With r2SCAN+rVV10 on rescaled rev-vdW-DF2 geometries, we obtain for Ge in place of one Ru atom 2.3 Å below the stepped Ru(10-15) surface (remark: the same calculation in rev-vdW-DF2 missed its lab check on pure metals) a formation energy of substitutional Ge on the Ru site (referenced to the elemental solids) of -0.23 eV and a segregation energy E<sub>seg</sub> with respect to the same type of site at a depth of 3.9 Å (negative if this site is favoured) of -0.37 eV. With DLPNO-CCSD(T)/CBS//B3LYP-D4 plus ωB97M-V/SMD solvation, we obtain for the transformation of Br<sub>2</sub> plus SiF<sub>2</sub>(SiH<sub>3</sub>)<sub>2</sub> into SiF<sub>2</sub>Br(SiH<sub>3</sub>) plus SiH<sub>3</sub>Br under aqueous conditions (undissociated molecules at 1 mol/L in pure water, no explicit solvent) (remark: checked against only a few measurements) a Gibbs free energy change for the reaction at 25 °C of -293.4 kJ mol⁻¹. With r2SCAN, we obtain for substitutional carbon on the silicon site adjacent to an oxygen vacancy in alpha-quartz silicon dioxide [P3<sub>2</sub>21] (charge -2) a Bader effective charge of an individual O atom at a distance of 3.0 Å from the defect center of -1.63 e, a Bader effective charge of an individual O atom at a distance of 3.1 Å from the defect center of -1.62 e, a Bader effective charge of an individual Si atom at a distance of 3.1 Å from the defect center of 3.23 e, a Bader effective charge of an individual O atom at a distance of 3.4 Å from the defect center of -1.62 e, a Bader effective charge of an individual O atom at a distance of 3.7 Å from the defect center of -1.61 e and a Bader effective charge of an individual Si atom at a distance of 3.8 Å from the defect center of 3.17 e. Calculations on an O atom (bonded to 2 Ga and 1 Zn; 2.77 Å from the defect) at an O vacancy holding one H (charge +1; as H on metal; the missing O was bonded to 1 In, 1 Ga and 2 Zn; nearest metals Ga at 1.9 Å, Zn at 2.1 Å, Zn at 2.5 Å, In at 2.6 Å and Ga at 3.5 Å) in melt-quenched amorphous InGaZnO<sub>4</sub> (quench rate 3 K/ps) with r2SCAN (remark: not checked against measurements; a learned potential made the glass; without the cell's charged background, about 0.2 eV higher per unit of positive charge; with the core hole its sign may differ) yield an initial-state O 1s core-level shift (CLS) from the mean O binding energy in the defect-free film of -0.20 eV and an initial-state contribution to the O 1s binding energy shift, referenced to the same atom with no defect present of -0.06 eV. With r2SCAN, we obtain for 1/3[-1-123](11-22) slip in indium(III) phosphide [P6<sub>3</sub>mc] (between atomic planes 1.33 Å apart) (remark: not checked against measurements) an unstable stacking fault energy γ<sub>usf</sub> with in-plane relaxation also allowed of 1501 mJ/m² and a fractional slip displacement at the energy maximum, with lateral as well as normal relaxation of 0.75. With r2SCAN, we obtain for Nb at the Σ11 (332)[1-10] symmetric tilt grain boundary in bcc Mo (most stable site, one solute atom per 0.93 nm²) a smallest Nb-Mo spacing around the Nb solute of 2.70 Å, a Q<sub>Bader</sub>(Nb solute) of 0.75 e and a Nb solute Voronoi volume of 18.4 Å^3. With HSE06 on r2SCAN geometries, we obtain for an O atom (neighbours Ga at 1.84 Å (which has 5 O), Ga at 1.89 Å (5 O), In at 2.13 Å (6 O); 2.68 Å from the defect) at an O vacancy holding two H (charge 0; as two H on metals; the missing O was bonded to 1 Ga and 3 Zn; nearest metals Zn at 1.7 Å, Zn at 1.9 Å, Zn at 1.9 Å, Ga at 2.4 Å and In at 3.5 Å) in amorphous multicomponent oxide with In, Ga and Zn cations in a mole ratio of 1:2:1 (remark: such values missed their lab check; a learned potential made the glass; includes a lasting rearrangement of the glass) a ¹⁷O quadrupole coupling constant (C_Q) of 4.03 MHz and an electric-field-gradient (EFG) asymmetry η of 0.81. Calculations on the reaction SiH3CH3(g) → SiH2CH3* + H* (dissociative adsorption) at the two atoms of one dimer (bare Ge and bare Ge) on clean strained-Ge (001) surface (2×1, +1.5% in-plane strain) (2.64 nm² cell) with rev-vdW-DF2//r2SCAN+rVV10 (remark: r2SCAN+rVV10 missed its lab check on barriers) yield a ΔE‡ (from the adsorbed state) of 0.67 eV, a transition state energy with respect to the isolated reactants of 0.27 eV, a reverse reaction barrier of 1.51 eV and an overall kinetic barrier (largest cumulative energy climb between any state and a later one) of 0.67 eV.